First-principles data

At the r2SCAN level, SrPtP$_{6}$ (space group C2/m) shows an a-axis length of 8.329 Å, a unit-cell parameter b of 8.031 Å, a c-axis lattice parameter of 6.212 Å, a ρ$_{calc}$ of 4.468 g/cm3, an avg. NN distance r$_{NN}$ of 2.358 Å and a ∠(a, c) of the conventional cell of 123.1 deg.

According to r2SCAN, ordered Mg$_{0.25}$Cd$_{0.75}$HfN$_{2}$ (space group C2) has an E$_{f}$ of -1.13 eV atom⁻¹.

According to MACE-MPA-0 (machine-learned potential), CuCoNiSn$_{2}$ (space group P3m1) has an isotropic shear modulus μ (Hill approximation) of 39.13 GPa, a Hill Young's modulus E$_{H}$ of 105.0 GPa, an elastic constant C$_{11}$ of 173.0 GPa, an elastic constant C$_{12}$ of 99.86 GPa, an elastic constant C$_{13}$ of 70.84 GPa and an elastic constant C$_{33}$ of 172.5 GPa.

According to WC, Cr$_{2}$PdTe$_{6}$ (space group P$\bar{3}$1m) has a density of states N(E) averaged over approximately E$_{F}$ ± 0.2 eV of 0.425 states/eV per atom, a spin polarization near E$_{F}$ of 35.54 %, a max. atomic spin moment m$_{s}$ of 2.491 μB, an E$_{MCA}$ (positive: easy axis, negative: easy plane) of 0.037 meV per atom, a MAE per unit volume (positive for easy-axis anisotropy) of 0.242 MJ/m³ and a μ$_{orb}$ of the most magnetic element of -0.002 μB.

According to PBEsol, InAlPSb (space group P-4m2) (on the lattice of InGaPSb) has an elastic constant C$_{33}$ of 87.27 GPa, an elastic constant C$_{44}$ of 36.25 GPa, a Poisson's ratio (Voigt–Reuss–Hill average) of 0.293, a speed of sound (longitudinal, polycrystalline) of 4.694 km/s, an aggregate shear-wave velocity V$_{S}$ of 2.541 km/s and a θ$_{D}$ from elastic constants of 281.9 K.

At the PBEsol level, Pt$_{4}$NiCu$_{5}$ (space group P4/mmm) (biaxially strained by +1% in the (001) plane) shows a reflectance at 589 nm of 62.17 %, an optical constant n at 589 nm of 2.272, an Im(ñ) at 589 nm of 3.650, an optical constant n at 193 nm of 1.402 and an Im(ñ) at 193 nm of 1.572.

According to SCAN, TiVS$_{2}$ (space group P$\bar{3}$1m) has a density of states N(E) averaged over approximately E$_{F}$ ± 0.4 eV of 0.726 states/eV per atom.

At the HSE06+D3(BJ) level, Ag$_{2}$TeCl$_{6}$ (space group R$\bar{3}$) (biaxially strained by +0.5% in the (11$\bar{2}$0) plane) shows a computed direct band gap of 3.592 eV.

At the optB88-vdW level, RuSn$_{4}$ (space group P3$_{1}$21) (remark: doubtful: it includes the strain energy of another functional's geometry) shows an E$_{f}$ of -0.03 eV atom⁻¹.

According to PBEsol, AlAg (space group Pmma) has a reflectance at 589 nm of 72.06 %, an optical constant n at 589 nm of 3.199, an Im(ñ) at 589 nm of 5.307, an optical constant n at 193 nm of 0.904 and an Im(ñ) at 193 nm of 1.480.

At the rVV10 level, C$_{14}$H$_{24}$N$_{2}$NiO$_{15}$P$_{4}$ (space group C2/c) (under an applied pressure of 1.5 GPa) shows a total magnetic moment per atom of 0.03 μB/atom.

At the PET-MAD-S 1.6 (machine-learned potential) level, GeSn$_{6}$C (space group Amm2) shows a lowest q = 0 optical phonon frequency ν$_{opt}$ (minus sign if imaginary) of 36.68 cm⁻¹.